Simulation summary

compound	space group	system	functional	share of the heat-carrying phonons' scattering that is by four-phonon collisions in r2SCAN at 300 K [%]	free path beyond which half of the heat is carried at 300 K by the Boltzmann equation in r2SCAN [nm]
CuHgInTe₃	No. 17	temperature: 300	r²SCAN	33	12.7
Ag₂NiGa₂Te₅	No. 5	temperature: 300	r²SCAN	15	52.9